Calculated properties

With transition-state theory on r²SCAN-D4//PBE0-D3(BJ), we obtain for the gas-phase reaction InMe2Et → InHMe2 + C2H4 (remark: not checked against measurements) a log10(k∞/s⁻¹) at 200 °C of -3.4, a log10(k∞/s⁻¹) at 300 °C of -0.7 and a log10(k∞/s⁻¹) at 400 °C of 1.3. With transition-state theory on CCSD(T)//PBE0-D3(BJ), we obtain for the gas-phase reaction GaMe2(NEtMe) → GaHMe2 + MeN=CHMe (remark: not checked against measurements) a log10(k∞/s⁻¹) at 200 °C of -4.3, a log10(k∞/s⁻¹) at 300 °C of -1.3 and a log10(k∞/s⁻¹) at 400 °C of 0.9. Calculations on the gas-phase reaction GaH2(OMe) → GaH3 + HCHO with transition-state theory on r²SCAN-D4//PBE0-D3(BJ) (remark: not checked against measurements; the saddle lies below the separated products) yield a log10(k∞/s⁻¹) at 200 °C of -1.9, a log10(k∞/s⁻¹) at 300 °C of 0.7 and a log10(k∞/s⁻¹) at 400 °C of 2.6. Calculations on the gas-phase reaction GeH3(NEtMe) → GeH3(NHMe) + C2H4 with transition-state theory on PBE0-D3(BJ) (remark: not checked against measurements) yield a log10(k∞/s⁻¹) at 200 °C of -16.0, a log10(k∞/s⁻¹) at 300 °C of -10.9 and a log10(k∞/s⁻¹) at 400 °C of -7.3. With transition-state theory on ωB97M-V, we obtain for the gas-phase reaction In(OiPr) → InH + Me2CO (remark: not checked against measurements; the saddle lies below the separated products) a log10(k∞/s⁻¹) at 200 °C of -0.6, a log10(k∞/s⁻¹) at 300 °C of 1.8 and a log10(k∞/s⁻¹) at 400 °C of 3.5. Calculations on the gas-phase reaction SnCl3(OiPr) → SnHCl3 + Me2CO with transition-state theory on ωB97M(2)//PBE0-D3(BJ) (remark: not checked against measurements) yield a log10(k∞/s⁻¹) at 200 °C of -8.4, a log10(k∞/s⁻¹) at 300 °C of -4.7 and a log10(k∞/s⁻¹) at 400 °C of -2.0. With transition-state theory on ωB97M-V//PBE0-D3(BJ), we obtain for the gas-phase reaction TaCl4(NEtMe) → TaHCl4 + MeN=CHMe (remark: not checked against measurements; the saddle lies below the separated products) a log10(k∞/s⁻¹) at 200 °C of -4.5, a log10(k∞/s⁻¹) at 300 °C of -1.5 and a log10(k∞/s⁻¹) at 400 °C of 0.7. Calculations on the gas-phase reaction Ti(C5Me5)(OMe)3 → Ti(C5Me5)H(OMe)2 + HCHO with transition-state theory on r²SCAN-D4//PBE0-D3(BJ) (remark: not checked against measurements; the saddle lies below the separated products) yield a log10(k∞/s⁻¹) at 200 °C of -11.5, a log10(k∞/s⁻¹) at 300 °C of -7.2 and a log10(k∞/s⁻¹) at 400 °C of -4.2.